We ran r2SCAN+rVV10 on amorphous GeS (remark: a learned potential made the glass) and found that its harmonic specific heat at 500 K is 0.461 J/g·K and its harmonic specific heat at 600 K is 0.465 J/g·K.
When Hf$_{0.92}$Si$_{0.08}$O$_2$ glass is calculated with r2SCAN+rVV10 (remark: a learned potential made the glass), the harmonic specific heat at 100 K is 0.119 J/g·K, the harmonic specific heat at 150 K is 0.176 J/g·K, the harmonic specific heat at 200 K is 0.221 J/g·K, the harmonic specific heat at 250 K is 0.255 J/g·K, the harmonic specific heat at 300 K is 0.281 J/g·K and the harmonic specific heat at 400 K is 0.314 J/g·K.
When La$_2$O$_3$-Bi$_2$O$_3$-HfO$_2$ glass (35.1 mol% Bi$_2$O$_3$ and 19.8 mol% HfO$_2$, balance La$_2$O$_3$) is calculated with r2SCAN+rVV10 (remark: a learned potential made the glass), the harmonic specific heat at 100 K is 0.148 J/g·K, the harmonic specific heat at 150 K is 0.200 J/g·K, the harmonic specific heat at 200 K is 0.235 J/g·K, the harmonic specific heat at 250 K is 0.259 J/g·K, the harmonic specific heat at 300 K is 0.275 J/g·K and the harmonic specific heat at 400 K is 0.294 J/g·K.
When SiO$_2$-GeO$_2$-Al$_2$O$_3$ glass (36.6 mol% GeO$_2$ and 7.5 mol% Al$_2$O$_3$, balance SiO$_2$) is calculated with r2SCAN+rVV10 (remark: a learned potential made the glass), the harmonic specific heat at 500 K is 0.801 J/g·K and the harmonic specific heat at 600 K is 0.847 J/g·K.
We ran r2SCAN+rVV10 on amorphous Zr53Hf40La7 oxynitride with 50% N (remark: a learned potential made the glass) and found that its harmonic specific heat at 100 K is 0.135 J/g·K, its harmonic specific heat at 150 K is 0.201 J/g·K, its harmonic specific heat at 200 K is 0.253 J/g·K, its harmonic specific heat at 250 K is 0.292 J/g·K, its harmonic specific heat at 300 K is 0.320 J/g·K and its harmonic specific heat at 400 K is 0.356 J/g·K.
We ran r2SCAN+rVV10 on HfO$_2$-SiO$_2$-Al$_2$O$_3$-Y$_2$O$_3$ glass (32.1 mol% SiO$_2$, 14.1 mol% Al$_2$O$_3$ and 14.1 mol% Y$_2$O$_3$, balance HfO$_2$) (remark: a learned potential made the glass) and found that its harmonic specific heat at 500 K is 0.510 J/g·K and its harmonic specific heat at 600 K is 0.533 J/g·K.
We ran r2SCAN+rVV10 on Zr$_{0.9}$Ge$_{0.05}$Hf$_{0.05}$O$_2$ glass (remark: a learned potential made the glass) and found that its harmonic specific heat at 100 K is 0.171 J/g·K, its harmonic specific heat at 150 K is 0.271 J/g·K, its harmonic specific heat at 200 K is 0.348 J/g·K, its harmonic specific heat at 250 K is 0.405 J/g·K, its harmonic specific heat at 300 K is 0.447 J/g·K and its harmonic specific heat at 400 K is 0.499 J/g·K.
When As$_{11}$Ge$_{15}$S$_{19}$Se$_{55}$ glass is calculated with r2SCAN+rVV10 (remark: a learned potential made the glass), the harmonic specific heat at 500 K is 0.353 J/g·K and the harmonic specific heat at 600 K is 0.356 J/g·K.
We ran r2SCAN+rVV10 on B$_2$O$_3$-Al$_2$O$_3$-MgO-SiO$_2$ glass (28.6 mol% MgO, 14.3 mol% Al$_2$O$_3$ and 12.7 mol% SiO$_2$, balance B$_2$O$_3$) (remark: a learned potential made the glass) and found that its harmonic specific heat at 500 K is 1.14 J/g·K and its harmonic specific heat at 600 K is 1.22 J/g·K.
When amorphous Co42Fe39B19 is calculated with DFT-r2SCAN (remark: a learned potential made the glass), the harmonic specific heat at 500 K is 0.487 J/g·K and the harmonic specific heat at 600 K is 0.495 J/g·K.
When SiO$_x$N$_y$ glass (N/(N+O) = 0.75) is calculated with r2SCAN+rVV10 (remark: a learned potential made the glass), the harmonic specific heat at 100 K is 0.172 J/g·K, the harmonic specific heat at 150 K is 0.321 J/g·K, the harmonic specific heat at 200 K is 0.462 J/g·K, the harmonic specific heat at 250 K is 0.585 J/g·K, the harmonic specific heat at 300 K is 0.691 J/g·K and the harmonic specific heat at 400 K is 0.850 J/g·K.
We ran r2SCAN+rVV10 on ZnO-Al$_2$O$_3$-In$_2$O$_3$-ZrO$_2$ glass (24 mol% ZrO$_2$, 16.7 mol% Al$_2$O$_3$ and 16.7 mol% In$_2$O$_3$, balance ZnO) (remark: a learned potential made the glass) and found that its harmonic specific heat at 100 K is 0.201 J/g·K, its harmonic specific heat at 150 K is 0.299 J/g·K, its harmonic specific heat at 200 K is 0.377 J/g·K, its harmonic specific heat at 250 K is 0.435 J/g·K, its harmonic specific heat at 300 K is 0.477 J/g·K and its harmonic specific heat at 400 K is 0.532 J/g·K.
When amorphous Ta65Al27Ti8 oxide is calculated with r2SCAN+rVV10 (remark: a learned potential made the glass), the harmonic specific heat at 100 K is 0.139 J/g·K, the harmonic specific heat at 150 K is 0.210 J/g·K, the harmonic specific heat at 200 K is 0.267 J/g·K, the harmonic specific heat at 250 K is 0.312 J/g·K, the harmonic specific heat at 300 K is 0.346 J/g·K and the harmonic specific heat at 400 K is 0.392 J/g·K.
We ran r2SCAN+rVV10 on La$_2$O$_3$/Ta$_2$O$_5$-doped HfO$_2$ glass (18.5 mol% La$_2$O$_3$ and 4.9 mol% Ta$_2$O$_5$) (remark: a learned potential made the glass) and found that its harmonic specific heat at 100 K is 0.130 J/g·K, its harmonic specific heat at 150 K is 0.187 J/g·K, its harmonic specific heat at 200 K is 0.231 J/g·K, its harmonic specific heat at 250 K is 0.263 J/g·K, its harmonic specific heat at 300 K is 0.286 J/g·K and its harmonic specific heat at 400 K is 0.315 J/g·K.
We ran DFT-r2SCAN on amorphous Zr59Ta34Ni7 (remark: a learned potential made the glass) and found that its harmonic specific heat at 500 K is 0.206 J/g·K and its harmonic specific heat at 600 K is 0.207 J/g·K.
We ran r2SCAN+rVV10 on amorphous B63Si20Mg17 oxide (remark: a learned potential made the glass) and found that its harmonic specific heat at 100 K is 0.311 J/g·K, its harmonic specific heat at 150 K is 0.473 J/g·K, its harmonic specific heat at 200 K is 0.616 J/g·K, its harmonic specific heat at 250 K is 0.741 J/g·K, its harmonic specific heat at 300 K is 0.848 J/g·K and its harmonic specific heat at 400 K is 1.02 J/g·K.
We ran r2SCAN+rVV10 on amorphous Zn54In22Sn19Ga5 oxide (remark: a learned potential made the glass) and found that its harmonic specific heat at 100 K is 0.196 J/g·K, its harmonic specific heat at 150 K is 0.281 J/g·K, its harmonic specific heat at 200 K is 0.345 J/g·K, its harmonic specific heat at 250 K is 0.392 J/g·K, its harmonic specific heat at 300 K is 0.425 J/g·K and its harmonic specific heat at 400 K is 0.467 J/g·K.
When TiO$_2$-SiO$_2$-La$_2$O$_3$ glass (33 mol% SiO$_2$ and 9.9 mol% La$_2$O$_3$, balance TiO$_2$) is calculated with r2SCAN+rVV10 (remark: a learned potential made the glass), the harmonic specific heat at 500 K is 0.700 J/g·K and the harmonic specific heat at 600 K is 0.731 J/g·K.
When Si$_{0.68}$Al$_{0.26}$B$_{0.06}$O$_x$N$_y$ glass (N/(N+O) = 0.18) is calculated with r2SCAN+rVV10 (remark: a learned potential made the glass), the harmonic specific heat at 100 K is 0.240 J/g·K, the harmonic specific heat at 150 K is 0.398 J/g·K, the harmonic specific heat at 200 K is 0.534 J/g·K, the harmonic specific heat at 250 K is 0.650 J/g·K, the harmonic specific heat at 300 K is 0.747 J/g·K and the harmonic specific heat at 400 K is 0.893 J/g·K.
When TiO$_2$-HfO$_2$-Nb$_2$O$_5$-SiO$_2$ glass (15 mol% HfO$_2$, 9.6 mol% SiO$_2$ and 7 mol% Nb$_2$O$_5$, balance TiO$_2$) is calculated with r2SCAN+rVV10 (remark: a learned potential made the glass), the harmonic specific heat at 500 K is 0.645 J/g·K and the harmonic specific heat at 600 K is 0.671 J/g·K.
We ran r2SCAN+rVV10 on Al$_2$O$_3$-HfO$_2$-SrO glass (37.9 mol% Al$_2$O$_3$ and 6.9 mol% SrO, balance HfO$_2$) (remark: a learned potential made the glass) and found that its harmonic specific heat at 100 K is 0.145 J/g·K, its harmonic specific heat at 150 K is 0.229 J/g·K, its harmonic specific heat at 200 K is 0.300 J/g·K, its harmonic specific heat at 250 K is 0.356 J/g·K, its harmonic specific heat at 300 K is 0.399 J/g·K and its harmonic specific heat at 400 K is 0.456 J/g·K.
When amorphous C84Si9O7 at 2.307 g/cm³ is calculated with r2SCAN+rVV10 (remark: a learned potential made the glass), the harmonic specific heat at 100 K is 0.161 J/g·K, the harmonic specific heat at 150 K is 0.315 J/g·K, the harmonic specific heat at 200 K is 0.476 J/g·K, the harmonic specific heat at 250 K is 0.630 J/g·K, the harmonic specific heat at 300 K is 0.772 J/g·K and the harmonic specific heat at 400 K is 1.01 J/g·K.
When amorphous Al53La47 oxide is calculated with r2SCAN+rVV10 (remark: a learned potential made the glass), the harmonic specific heat at 500 K is 0.529 J/g·K and the harmonic specific heat at 600 K is 0.549 J/g·K.
When non-crystalline Fe$_{73}$Hf$_{15}$Si$_{12}$ is calculated with DFT-r2SCAN (remark: a learned potential made the glass; some cells are partly ordered), the harmonic specific heat at 100 K is 0.194 J/g·K, the harmonic specific heat at 150 K is 0.259 J/g·K, the harmonic specific heat at 200 K is 0.293 J/g·K, the harmonic specific heat at 250 K is 0.311 J/g·K, the harmonic specific heat at 300 K is 0.323 J/g·K and the harmonic specific heat at 400 K is 0.335 J/g·K.
When non-crystalline B$_{14}$Fe$_{68}$Si$_{18}$ is calculated with DFT-r2SCAN (remark: a learned potential made the glass), the harmonic specific heat at 100 K is 0.236 J/g·K, the harmonic specific heat at 150 K is 0.345 J/g·K, the harmonic specific heat at 200 K is 0.412 J/g·K, the harmonic specific heat at 250 K is 0.454 J/g·K, the harmonic specific heat at 300 K is 0.481 J/g·K and the harmonic specific heat at 400 K is 0.512 J/g·K.
When Si$_{0.81}$Ba$_{0.19}$O$_x$N$_y$ glass (N/(N+O) = 0.77) is calculated with r2SCAN+rVV10 (remark: a learned potential made the glass), the harmonic specific heat at 100 K is 0.176 J/g·K, the harmonic specific heat at 150 K is 0.278 J/g·K, the harmonic specific heat at 200 K is 0.370 J/g·K, the harmonic specific heat at 250 K is 0.448 J/g·K, the harmonic specific heat at 300 K is 0.514 J/g·K and the harmonic specific heat at 400 K is 0.613 J/g·K.
When Ag$_5$Se$_{70}$Te$_{25}$ glass is calculated with r2SCAN+rVV10 (remark: a learned potential made the glass), the harmonic specific heat at 100 K is 0.210 J/g·K, the harmonic specific heat at 150 K is 0.238 J/g·K, the harmonic specific heat at 200 K is 0.250 J/g·K, the harmonic specific heat at 250 K is 0.257 J/g·K, the harmonic specific heat at 300 K is 0.260 J/g·K and the harmonic specific heat at 400 K is 0.264 J/g·K.
When ZrO$_2$-HfO$_2$-Al$_2$O$_3$-Y$_2$O$_3$ glass (32.1 mol% HfO$_2$, 14.2 mol% Al$_2$O$_3$ and 9.3 mol% Y$_2$O$_3$, balance ZrO$_2$) is calculated with r2SCAN+rVV10 (remark: a learned potential made the glass), the harmonic specific heat at 100 K is 0.157 J/g·K, the harmonic specific heat at 150 K is 0.245 J/g·K, the harmonic specific heat at 200 K is 0.315 J/g·K, the harmonic specific heat at 250 K is 0.368 J/g·K, the harmonic specific heat at 300 K is 0.407 J/g·K and the harmonic specific heat at 400 K is 0.457 J/g·K.
We ran r2SCAN+rVV10 on SiO$_2$-CaO glass (32 mol% CaO, balance SiO$_2$) (remark: a learned potential made the glass) and found that its harmonic specific heat at 500 K is 0.926 J/g·K and its harmonic specific heat at 600 K is 0.978 J/g·K.
We ran r2SCAN+rVV10 on In$_{0.8}$Si$_{0.2}$O$_{1.6}$ glass (remark: a learned potential made the glass) and found that its harmonic specific heat at 100 K is 0.177 J/g·K, its harmonic specific heat at 150 K is 0.254 J/g·K, its harmonic specific heat at 200 K is 0.315 J/g·K, its harmonic specific heat at 250 K is 0.360 J/g·K, its harmonic specific heat at 300 K is 0.394 J/g·K and its harmonic specific heat at 400 K is 0.439 J/g·K.
When Si$_{0.54}$N$_{0.46}$ glass (mass density 2.725 g cm⁻³) is calculated with r2SCAN+rVV10 (remark: a learned potential made the glass), the harmonic specific heat at 100 K is 0.193 J/g·K, the harmonic specific heat at 150 K is 0.352 J/g·K, the harmonic specific heat at 200 K is 0.494 J/g·K, the harmonic specific heat at 250 K is 0.612 J/g·K, the harmonic specific heat at 300 K is 0.708 J/g·K and the harmonic specific heat at 400 K is 0.846 J/g·K.
When PbO-ZnO-La$_2$O$_3$-TeO$_2$ glass (30.5 mol% PbO, 17.9 mol% ZnO and 5.3 mol% La$_2$O$_3$, balance TeO$_2$) is calculated with r2SCAN+rVV10 (remark: a learned potential made the glass), the harmonic specific heat at 100 K is 0.173 J/g·K, the harmonic specific heat at 150 K is 0.225 J/g·K, the harmonic specific heat at 200 K is 0.262 J/g·K, the harmonic specific heat at 250 K is 0.289 J/g·K, the harmonic specific heat at 300 K is 0.308 J/g·K and the harmonic specific heat at 400 K is 0.333 J/g·K.